Calculated properties

orthorhombic Ag2SnTeS2 (space group Cmc21, #36), holes by r2SCAN + spin-orbit coupling (remark: The undoped crystal's own electrons and holes change the coefficient by 10 μV/K or more up to 10¹⁸ per cm³ at 600 K and up to 10¹⁹ at 900 K, and the second set's often at heavier doping and lower temperature too. Those values, of which some even have their sign reversed, hang on the gap, and on giving electrons and holes the same relaxation time. r2SCAN usually makes a gap too narrow. HSE06 gives these bands a gap of 1.06 eV) → Seebeck coefficient S at T = 600 K and doping concentration 1e+18 cm⁻³ 532 μV/K, Seebeck coefficient S at T = 600 K and doping concentration 1e+19 cm⁻³ 457 μV/K, Seebeck coefficient S at T = 600 K and doping concentration 1e+20 cm⁻³ 268 μV/K, Seebeck coefficient S at T = 600 K and doping concentration 1e+21 cm⁻³ 111 μV/K
tetragonal Zn2SnSiP4 (space group I-4, #82), electrons by HSE06 + spin-orbit coupling → Seebeck coefficient S at T = 600 K and doping concentration 1e+18 cm⁻³ -559 μV/K, Seebeck coefficient S at T = 600 K and doping concentration 1e+19 cm⁻³ -366 μV/K, Seebeck coefficient S at T = 600 K and doping concentration 1e+20 cm⁻³ -207 μV/K, Seebeck coefficient S at T = 600 K and doping concentration 1e+21 cm⁻³ -96 μV/K
monoclinic alumina (space group C2/m, #12), electrons by HSE06 + spin-orbit coupling → Seebeck coefficient S at T = 600 K and doping concentration 1e+18 cm⁻³ -473 μV/K, Seebeck coefficient S at T = 600 K and doping concentration 1e+19 cm⁻³ -278 μV/K, Seebeck coefficient S at T = 600 K and doping concentration 1e+20 cm⁻³ -110 μV/K
monoclinic Cu2ZnSiTe2S2 (space group C2, #5), holes by r2SCAN + spin-orbit coupling (remark: The undoped crystal's own electrons and holes change the coefficient by 10 μV/K or more up to 10¹⁸ per cm³ at 900 K, and the second set's often at heavier doping and lower temperature too. Those values hang on the gap, and on giving electrons and holes the same relaxation time. r2SCAN usually makes a gap too narrow. HSE06 gives these bands a gap of 1.66 eV) → Seebeck coefficient S at T = 600 K and doping concentration 1e+18 cm⁻³ 668 μV/K, Seebeck coefficient S at T = 600 K and doping concentration 1e+19 cm⁻³ 471 μV/K, Seebeck coefficient S at T = 600 K and doping concentration 1e+20 cm⁻³ 288 μV/K, Seebeck coefficient S at T = 600 K and doping concentration 1e+21 cm⁻³ 139 μV/K